Computed values

Q: What does rev-vdW-DF2 give for decomposition of adsorbed CH3NH to adsorbed CH3 and adsorbed NH on the Ru(10-11) surface?
A: The C-N separation at the saddle point for the dissociating bond is 1.94 Å, the ν‡ (magnitude of the imaginary frequency, fixed slab) is 575 cm⁻¹, the net atomic Bader charges summed over the adsorbate in the transition state is -0.46 e and the ZPE correction to Ea,fwd is -0.12 eV.